Computed values

compound & system & functional & remark & result \\
\hline
Ti at the Σ3(111)[1-10] coherent twin boundary in fcc Cu & solute in place of Cu, solute density per area 3.01 nm⁻² & PBEsol + Landauer transport & the same calculation in r2SCAN missed its lab check on pure metals' clean boundaries; the solute hardly binds there; the solute's site lies off the boundary plane; may not be converged & additional specific resistance due to the solute 0.502 fΩ m²; area-specific resistance 0.529 fΩ m²; mean electron reflectance 37.1 %; area-normalized Landauer conductance 0.7015 ×10¹⁵ S/m² \\
diffusion of the Si self-interstitial in bulk CoSi2 & - & r2SCAN+rVV10 & the same calculation in r2SCAN missed its lab check; the defect's lowest form includes an antisite, and might come apart & diffusion barrier 3.10 eV \\
amorphous indium gallium zinc oxide with an atomic ratio of In:Ga:Zn = 1:3:2 & O atom (bonded to 3 Ga; 2.98 Å from the defect) at an O vacancy (charge 0; the missing O was bonded to 3 Ga; nearest metals Ga at 1.4 Å, Ga at 1.7 Å, Ga at 1.9 Å, Zn at 3.5 Å and Zn at 3.5 Å) & r²SCAN & not checked against measurements; a learned potential made the glass; with the core hole its sign may differ & initial-state contribution to the O 1s binding energy shift from the average over O atoms in the defect-free film 0.42 eV; change in the atom's initial-state O 1s binding energy on introducing the defect -0.14 eV \\
α-quartz SiO2(0001) with 9.7 geminal silanols per nm² & etch step (*O)SiF3 + HF(g) → *OH + SiF4(g) (HF breaking the last Si-O back bond; once the site has reacted with 1 HF), 1.44 nm² cell & RPBE//r2SCAN+rVV10 & r2SCAN+rVV10 missed its lab check on barriers; a higher saddle may lie on the way & intrinsic barrier from the adsorbed state 1.71 eV; energy of the TS referenced to the separated reactants 1.56 eV; activation energy of the reverse reaction, measured from the adsorbed products 2.05 eV \\
isolated Ni atom on H–Si(111) with one H bonded to every outermost Si atom & - & r2SCAN+rVV10 & the adatom is metastable, as it's lower once it enters or rearranges the surface; it lies within the top layers, so is no ordinary adatom & nearest Si neighbor distance at the minimum-energy binding site 2.28 angstrom; had at the global-minimum site (zero at the clean surface's outermost atom) -2.14 angstrom; adatom spin moment magnitude (Hirshfeld) at the preferred adsorption site 0.00 μ_B \\
clean amorphous InGaZnO4 surface & C atom (in C4H10Al; bonded to 3 H and C; C-C 1.53 Å) of reacted AlEt3 (split into C4H10Al (on O) and C2H5 (on Ga)), coverage = 0.86/nm2 & HSE06 ΔSCF on r2SCAN+rVV10 geometries & not checked against measurements; one small patch, and a learned potential made the glass; other products may be lower & ΔEB(C 1s) relative to C bound to 3 H and C in the free Al(C2H5)3 molecule -0.67 eV \\
baddeleyite-type HfO2 & fluorine–fluorine complex (F_O–F_i), charge -1, spin 1/2, on the O site with 3 Hf at a mean 2.08 Å, about C1 symmetry, nucleus: Hf with 7 O at 2.07 to 2.30 Å, 3.27 Å from the atom with the most spin & HSE & hardly checked against measurements for such a metal; the orbital term is left out, and may be large; the isotropic part lacks core polarization & Hf-177 isotropic HFCC -16.0 MHz; ¹⁷⁷Hf anisotropic hyperfine parameter b (A∥ = a + 2b) 5.14 MHz \\
amorphous HfO2 on an amorphous SiO2 substrate & O atom (bonded to 1 Si at 1.64 Å and 2 Hf at 2.15 to 2.28 Å; 2.3 Å from the defect's centre; 1.2 Å into the amorphous HfO2 from the interface) at an O vacancy (charge +1; spin moment 1 μB; 2.7 Å into the amorphous HfO2 from the interface) in a stack & PBEsol ΔSCF on HSE06 geometries & atoms' shifts narrowly missed their lab check; one small model of the interface; includes a wider rearrangement of the stack & initial-state term of the O 1s XPS chemical shift, measured from the mean peak position within the amorphous HfO2 layer of the model without the defect 1.07 eV; final-state contribution to the O 1s core-level shift relative to the mean line inside defect-free amorphous HfO2 0.44 eV \\